According to DFT (r2SCAN), Mo4TaW3 in Pmmm, #47 (biaxially strained by -1.5% in the (100) plane) (remark: without LO-TO splitting) has a highest zone-center phonon of 285 cm-1.

According to DFT-PBEsol, CaBi2HfO6 in R3 has a bulk modulus of 93 GPa.